formula, space group, system, theory, remark, result
Ga3BP4, P-4m2, +2.25% biaxial strain in the (001) plane, DFT-HSE06, without LO-TO splitting, highest optical phonon frequency at Γ 645 cm⁻¹
Ge1 Si3 Sn6, "R3m, #160", -, DFT-HSE06, -, computed VBM–CBM gap 0.16 eV
GaAlNP, R3m, -0.5% biaxial strain in the (0001) plane, DFT-r2SCAN, -, (0001) out-of-plane strain 0.213 %
1T-VSe2, -, -1% uniaxial deformation along [0001], DFT (LDA), -, net magnetization 0.00 μB per atom